formula & space group & case & method & result \\
\hline
MnCs$_{2}$F$_{2}$Cl$_{4}$ & I4/mmm & - & HSE06 & largest on-site spin moment 3.107 μB \\
Zn$_{4}$Si$_{3}$GeO$_{12}$ & P$\bar{1}$ & 7.5 GPa & HSE06 & maximum distance from O to its first-shell neighbors 2.143 angstrom; (V − V$_{0}$)/V$_{0}$ -2.642 % \\